DFT results

* bare TiN(100), surface Ti atom (bonded to 5 N, and to Cl of the adsorbate; level with the adsorbate-free surface's top heavy atom) beside reacted SiH3Cl (split into SiH3 (on N and Ti) and Cl (on Ti)), coverage 0.86 per nm²: r2SCAN ΔSCF on r2SCAN+rVV10 geometries (remark: its lab check passed, but had no case like this; other products may be lower) ΔE<sub>B</sub>(Ti 2p3/2) relative to the substrate line 0.19 eV, initial-state component of the Ti 2p3/2 binding energy shift with respect to the substrate line 0.32 eV, ΔBE_final(Ti 2p3/2) vs. substrate peak -0.13 eV
* clean anatase TiO<sub>2</sub>(101), surface Ti atom (bonded to 5 O, and to N of the adsorbate; 0.3 Å below the adsorbate-free surface's top heavy atom) beside the adsorbed product of the step Ta(NMe2)5 → Ta(NMe2)4* + NMe2*, surface coverage 0.86 nm⁻²: PBEsol ΔSCF on r2SCAN+rVV10 geometries (remark: its lab check passed, but had no case like this; the product may have lower forms; less sure, as electrons probably drifted into a level that the hole pulls down; less sure for a transition metal in a compound) ΔE<sub>B</sub>(Ti 2p3/2) relative to the substrate line -0.59 eV
* pristine C54 TiSi<sub>2</sub>(001), Ti atom (in C9H24N3Ti; bonded to 3 N, and to 2 Si and Ti of the surface) of reacted Ti(NEtMe)4 (split into C9H24N3Ti (on Si and Ti) and C3H8N (on Ti)), surface coverage 0.64 nm⁻²: r2SCAN ΔSCF on r2SCAN+rVV10 geometries (remark: its lab check passed, but had no case like this; the thin slab distorts; the surface is metastable, as it has a lower form; other products may be lower; less sure for a transition metal in a compound) ΔE<sub>B</sub>(Ti 2p3/2) relative to the substrate line 1.40 eV, initial-state component of the Ti 2p3/2 binding energy shift with respect to the substrate line 1.50 eV, ΔBE_final(Ti 2p3/2) vs. substrate peak -0.10 eV